Relaxed structures from a DFT study of acetylacetone (enol) adsorbed on Si(100)-(2×1), with one Br on each dimer atom

They can include metastable forms and reference structures, such as a clean host or a free molecule. Learned potentials proposed many of the starting structures, and made any amorphous part.

A slab (Br8C5H24O2Si56), relaxed in r2SCAN+rVV10 with the first 32 atoms held:
95
Lattice="10.8715 0 0 0 10.8715 0 0 0 32" pbc="T T F"
H 0.806 0.806 5.004
H 6.24 0.804 5
H 1.912 1.912 5.004
H 7.349 1.914 5
H 3.524 3.524 5.004
H 8.958 3.522 5
H 4.63 4.63 5.004
H 10.067 4.632 5
H 0.804 6.24 5
H 6.242 6.242 5.004
H 1.914 7.349 5
H 7.348 7.348 5.004
H 3.522 8.958 5
H 8.959 8.959 5.004
H 4.632 10.067 5
H 10.066 10.066 5.004
Si 0 0 5.927
Si 5.436 0 5.927
Si 2.718 2.718 5.927
Si 8.154 2.718 5.927
Si 0 5.436 5.927
Si 5.436 5.436 5.927
Si 2.718 8.154 5.927
Si 8.154 8.154 5.927
Si 4.077 1.359 7.286
Si 9.513 1.359 7.286
Si 1.359 4.077 7.286
Si 6.795 4.077 7.286
Si 4.077 6.795 7.286
Si 9.513 6.795 7.286
Si 1.359 9.513 7.286
Si 6.795 9.513 7.286
Si 8.132 0.022 8.641
Si 5.458 2.696 8.643
Si 10.85 2.739 8.643
Si 8.175 5.415 8.644
Si 2.696 5.458 8.641
Si 0.022 8.132 8.643
Si 5.414 8.176 8.643
Si 2.74 10.85 8.644
Si 1.358 1.358 9.924
Si 4.074 4.077 9.92
Si 6.794 6.796 9.923
Si 9.512 9.514 9.92
Si 6.795 1.358 10.077
Si 9.513 4.076 10.078
Si 1.36 6.794 10.077
Si 4.077 9.512 10.079
Si 2.717 2.718 11.244
Si 5.433 5.435 11.241
Si 8.153 8.157 11.242
Si 10.87 10.87 11.245
Si 5.436 -0.001 11.475
Si 8.155 2.715 11.473
Si 0.002 5.435 11.474
Si 2.716 8.153 11.477
Si 9.579 1.292 12.727
Si 4.011 1.424 12.723
Si 1.424 4.01 12.728
Si 6.725 4.138 12.716
Si 4.141 6.727 12.727
Si 9.449 6.862 12.718
Si 6.862 9.449 12.728
Si 1.292 9.577 12.727
Si 2.215 0.505 13.932
Si 0.505 2.212 13.938
Si 4.936 3.215 13.938
Si 3.227 4.923 13.933
Si 7.651 5.936 13.916
Si 5.944 7.644 13.928
Si 10.364 8.658 13.936
Si 8.657 10.369 13.943
Br 8.132 0.016 16.038
Br 5.477 2.712 16.028
Br 10.84 2.697 16.036
Br 2.712 5.428 16.043
Br 8.156 5.427 16.02
Br 0.013 8.131 16.035
Br 5.434 8.144 16.037
Br 2.743 10.862 16.028
H 5.389 5.299 18.093
H 0.187 5.085 18.18
H 8.45 2.756 18.85
O 6.955 2.95 18.877
O 9.421 3.096 18.896
C 6.888 4.185 19.086
C 9.305 4.386 19.125
C 5.552 4.863 19.084
C 10.589 5.13 19.168
H 4.762 4.138 19.27
C 8.069 4.971 19.265
H 7.995 6.034 19.439
H 10.44 6.171 19.444
H 5.512 5.675 19.81
H 0.404 4.652 19.87

A slab (Br8C5H24O2Si56), relaxed in r2SCAN+rVV10 with the first 32 atoms held:
95
Lattice="10.8715 0 0 0 10.8715 0 0 0 32" pbc="T T F"
H 0.806 0.806 5.004
H 6.24 0.804 5
H 1.912 1.912 5.004
H 7.349 1.914 5
H 3.524 3.524 5.004
H 8.958 3.522 5
H 4.63 4.63 5.004
H 10.067 4.632 5
H 0.804 6.24 5
H 6.242 6.242 5.004
H 1.914 7.349 5
H 7.348 7.348 5.004
H 3.522 8.958 5
H 8.959 8.959 5.004
H 4.632 10.067 5
H 10.066 10.066 5.004
Si 0 0 5.927
Si 5.436 0 5.927
Si 2.718 2.718 5.927
Si 8.154 2.718 5.927
Si 0 5.436 5.927
Si 5.436 5.436 5.927
Si 2.718 8.154 5.927
Si 8.154 8.154 5.927
Si 4.077 1.359 7.286
Si 9.513 1.359 7.286
Si 1.359 4.077 7.286
Si 6.795 4.077 7.286
Si 4.077 6.795 7.286
Si 9.513 6.795 7.286
Si 1.359 9.513 7.286
Si 6.795 9.513 7.286
Si 8.131 0.023 8.643
Si 5.457 2.697 8.644
Si 10.85 2.741 8.641
Si 8.175 5.415 8.643
Si 2.697 5.457 8.643
Si 0.022 8.133 8.644
Si 5.414 8.176 8.641
Si 2.74 10.85 8.643
Si 1.36 1.362 9.92
Si 4.077 4.078 9.925
Si 6.793 6.795 9.92
Si 9.512 9.514 9.923
Si 6.795 1.36 10.079
Si 9.513 4.077 10.077
Si 1.36 6.795 10.078
Si 4.078 9.513 10.077
Si 0 0.006 11.241
Si 2.717 2.718 11.246
Si 5.437 5.438 11.246
Si 8.151 8.154 11.241
Si 5.434 0.001 11.477
Si 8.154 2.72 11.476
Si 0.001 5.434 11.474
Si 2.721 8.154 11.474
Si 9.58 1.297 12.726
Si 4.011 1.426 12.729
Si 1.426 4.012 12.728
Si 6.73 4.144 12.727
Si 4.142 6.73 12.729
Si 9.443 6.857 12.716
Si 6.859 9.447 12.726
Si 1.296 9.582 12.716
Si 2.21 0.506 13.936
Si 0.503 2.218 13.942
Si 4.932 3.226 13.935
Si 3.222 4.933 13.941
Si 7.655 5.937 13.943
Si 5.946 7.644 13.934
Si 10.369 8.656 13.912
Si 8.663 10.364 13.926
Br 5.463 2.714 16.031
Br 10.851 2.739 16.036
Br 2.691 5.432 16.037
Br 8.2 5.45 16.037
Br 0.011 8.159 16.016
Br 5.433 8.155 16.043
Br 2.732 10.855 16.036
Br 8.155 10.867 16.035
H 8.154 8.144 18.101
H 2.941 8.006 18.152
H 0.38 5.646 18.867
O 9.756 5.813 18.896
O 1.346 6.004 18.904
C 9.667 7.048 19.095
C 1.208 7.294 19.121
C 8.318 7.701 19.089
C 2.48 8.059 19.143
H 7.541 6.96 19.265
C 10.834 7.857 19.263
H 10.741 8.921 19.425
H 2.316 9.102 19.404
H 3.179 7.605 19.847
H 8.258 8.505 19.823

A slab (Br8C5H24O2Si56), relaxed in r2SCAN+rVV10 with the first 32 atoms held:
95
Lattice="10.8715 0 0 0 10.8715 0 0 0 32" pbc="T T F"
H 0.806 0.806 5.004
H 6.24 0.804 5
H 1.912 1.912 5.004
H 7.349 1.914 5
H 3.524 3.524 5.004
H 8.958 3.522 5
H 4.63 4.63 5.004
H 10.067 4.632 5
H 0.804 6.24 5
H 6.242 6.242 5.004
H 1.914 7.349 5
H 7.348 7.348 5.004
H 3.522 8.958 5
H 8.959 8.959 5.004
H 4.632 10.067 5
H 10.066 10.066 5.004
Si 0 0 5.927
Si 5.436 0 5.927
Si 2.718 2.718 5.927
Si 8.154 2.718 5.927
Si 0 5.436 5.927
Si 5.436 5.436 5.927
Si 2.718 8.154 5.927
Si 8.154 8.154 5.927
Si 4.077 1.359 7.286
Si 9.513 1.359 7.286
Si 1.359 4.077 7.286
Si 6.795 4.077 7.286
Si 4.077 6.795 7.286
Si 9.513 6.795 7.286
Si 1.359 9.513 7.286
Si 6.795 9.513 7.286
Si 8.132 0.022 8.643
Si 5.458 2.696 8.644
Si 10.85 2.74 8.641
Si 8.176 5.414 8.643
Si 2.697 5.457 8.643
Si 0.022 8.132 8.644
Si 5.414 8.176 8.641
Si 2.74 10.85 8.643
Si 1.359 1.361 9.92
Si 4.076 4.077 9.924
Si 6.792 6.794 9.92
Si 9.512 9.514 9.922
Si 6.795 1.358 10.079
Si 9.513 4.076 10.076
Si 1.36 6.794 10.078
Si 4.078 9.512 10.077
Si 0 0.004 11.242
Si 2.716 2.717 11.245
Si 5.435 5.437 11.245
Si 8.15 8.153 11.24
Si 5.435 -0.001 11.476
Si 8.155 2.718 11.475
Si 0.003 5.432 11.473
Si 2.722 8.152 11.474
Si 9.58 1.296 12.728
Si 4.011 1.425 12.727
Si 1.428 4.012 12.729
Si 6.729 4.141 12.722
Si 4.141 6.727 12.73
Si 9.445 6.856 12.714
Si 6.859 9.446 12.727
Si 1.296 9.58 12.717
Si 2.212 0.504 13.933
Si 0.505 2.216 13.942
Si 4.931 3.225 13.934
Si 3.221 4.932 13.947
Si 7.655 5.935 13.933
Si 5.946 7.642 13.934
Si 10.369 8.655 13.914
Si 8.662 10.363 13.928
Br 5.462 2.705 16.028
Br 10.861 2.727 16.041
Br 2.692 5.417 16.044
Br 8.198 5.424 16.024
Br 5.435 8.141 16.046
Br 10.869 8.145 16.018
Br 2.733 10.85 16.033
Br 8.153 10.861 16.037
H 2.811 8.195 17.968
H 7.992 7.646 18.232
H 10.825 5.551 18.854
O 9.82 5.783 18.921
O 1.408 5.899 18.852
C 2.613 7.939 19.015
C 1.348 7.136 19.063
C 9.8 7.075 19.157
C 8.446 7.68 19.227
C 0.099 7.79 19.275
H 3.449 7.339 19.37
H 0.061 8.854 19.453
H 8.487 8.713 19.561
H 2.536 8.868 19.579
H 7.808 7.094 19.891

A slab (Br8C5H24O2Si56), relaxed in r2SCAN+rVV10 with the first 32 atoms held:
95
Lattice="10.8715 0 0 0 10.8715 0 0 0 32" pbc="T T F"
H 0.806 0.806 5.004
H 6.24 0.804 5
H 1.912 1.912 5.004
H 7.349 1.914 5
H 3.524 3.524 5.004
H 8.958 3.522 5
H 4.63 4.63 5.004
H 10.067 4.632 5
H 0.804 6.24 5
H 6.242 6.242 5.004
H 1.914 7.349 5
H 7.348 7.348 5.004
H 3.522 8.958 5
H 8.959 8.959 5.004
H 4.632 10.067 5
H 10.066 10.066 5.004
Si 0 0 5.927
Si 5.436 0 5.927
Si 2.718 2.718 5.927
Si 8.154 2.718 5.927
Si 0 5.436 5.927
Si 5.436 5.436 5.927
Si 2.718 8.154 5.927
Si 8.154 8.154 5.927
Si 4.077 1.359 7.286
Si 9.513 1.359 7.286
Si 1.359 4.077 7.286
Si 6.795 4.077 7.286
Si 4.077 6.795 7.286
Si 9.513 6.795 7.286
Si 1.359 9.513 7.286
Si 6.795 9.513 7.286
Si 8.132 0.022 8.643
Si 5.458 2.696 8.643
Si 10.85 2.74 8.643
Si 8.176 5.414 8.643
Si 2.696 5.458 8.643
Si 0.022 8.132 8.642
Si 5.414 8.176 8.643
Si 2.74 10.85 8.643
Si 1.359 1.359 9.921
Si 4.077 4.077 9.922
Si 6.794 6.795 9.921
Si 9.512 9.512 9.921
Si 6.794 1.359 10.078
Si 9.511 4.076 10.078
Si 1.359 6.795 10.077
Si 4.078 9.514 10.078
Si 10.87 0.001 11.242
Si 2.718 2.717 11.243
Si 5.437 5.435 11.243
Si 8.152 8.154 11.243
Si 5.436 0.001 11.478
Si 8.152 2.717 11.476
Si 0 5.436 11.472
Si 2.719 8.155 11.473
Si 9.579 1.293 12.724
Si 4.011 1.426 12.728
Si 1.422 4.01 12.721
Si 6.729 4.143 12.727
Si 4.144 6.732 12.722
Si 9.446 6.859 12.721
Si 6.861 9.448 12.727
Si 1.296 9.581 12.721
Si 2.208 0.51 13.933
Si 0.499 2.218 13.937
Si 4.928 3.227 13.937
Si 3.219 4.934 13.925
Si 7.653 5.939 13.938
Si 5.943 7.647 13.933
Si 10.37 8.657 13.922
Si 8.662 10.365 13.937
Br 5.436 2.721 16.042
Br 10.845 2.712 16.033
Br 8.158 5.427 16.038
Br 2.676 5.458 16.017
Br 0.031 8.116 16.012
Br 5.422 8.16 16.033
Br 2.721 10.87 16.036
Br 8.153 10.869 16.041
H 2.234 3.188 18.235
H 8.789 7.67 18.38
O 10.574 3.37 19.122
C 0.62 4.23 19.137
H 9.383 4.241 19.146
C 0.321 5.624 19.146
C 2.041 3.752 19.151
H 2.76 4.565 19.228
O 8.9 5.16 19.17
C 9.878 6.036 19.175
H 1.115 6.357 19.163
C 9.441 7.454 19.23
H 10.286 8.139 19.22
H 2.173 3.06 19.985
H 8.852 7.615 20.135
